Calculated properties

formula; symmetry; system; observed; method; remark; result
Cs2Mg2Br3I3; P-6m2; Cu substituting for Mg, 1 in 6; -; LDA; -; "computed largest eigenvalue gap in the neighborhood of the Fermi level 2.882 eV; computed occupied-unoccupied gap 0.237 eV"
cubic AlN(110) slab; F-43m, #216; thickness t = 6.2 Å; bulk AlN (zinc blende, F-43m): band gap = 5.34 eV (indirect); LAK; -; computed E_gap 3.00 eV
PtCuSn2; P-3m1; (10-10) surface, 14.2 Å film; -; LDA; -; γ_surf 1.12 J/m^2
orthorhombic Ge5Si; Imm2, #44; -; -; HSE06; -; computed lowest direct band-gap energy E_dir 1.286 eV
orthorhombic CsBC7; Amm2, #38; neutral boron monovacancy, supercell of 36 atoms; -; HSE06@PBE; -; "computed largest eigenvalue gap in the neighborhood of the Fermi level 1.251 eV; computed occupied-unoccupied gap 1.251 eV; net spin magnetic moment per cell 1 μB; largest single-site spin moment (m_max) 0.208 μB"
cubic InAg4Y; F-43m, #216; -; -; PBEsol; doubtful: it includes the strain energy of another functional's geometry; ΔEf -0.26 eV per atom
NbSiAs; P4/nmm; (100) surface, 8.8 Å film; -; r2SCAN; doubtful: it includes the strain energy of another functional's geometry; γ_surf 1.98 J/m^2
PbV2O6; C2/m; sheet, 1 layer; -; LDA; doubtful; electron effective mass m* 4.83 m_e
rhombohedral BiTlSeTe(11-20) slab; R3m, #160; thickness t = 8.7 Å; -; PBEsol; -; "average nearest-neighbour interatomic distance 2.860 Å; height difference between the highest and lowest nuclei in the film 6.663 Å; separation of the closest pair of atoms 2.710 Å"
cubic FeSb3; Im-3, #204; substitutional germanium on the antimony site, 1/24 substitution; -; PBE; -; substitution energy E_sub 0.39 eV
trigonal MnV2(0001) slab; P-3m1, #164; thickness t = 13.0 Å; -; LDA (VWN); doubtful; electronic density of states near the Fermi level (within about 0.2 eV) 0.992 states/eV per atom
Nb4AsP3; C2; neutral As-on-Nb antisite (site 2 of 3), 32-atom cell; -; PBE; -; "mean outward NN displacement Δr around the defect 0.059 Å; displacement d_max of the most displaced host atom 0.117 Å"